Calculated properties

| Formula | System | Theory | Remark | Activation energy for diffusion (formation + migration), stoichiometric crystal at 300 °C [eV] |
|---|---|---|---|---|
| Si surface vacancy on WSi$_{2}$(001) (C11b, Si-terminated) | most stable termination, unreconstructed | PBEsol | the same calculation in r2SCAN missed its lab check on pure metals' adatoms; this ideal face wouldn't be stable in equilibrium; may not be converged with the cell's size | 1.20 |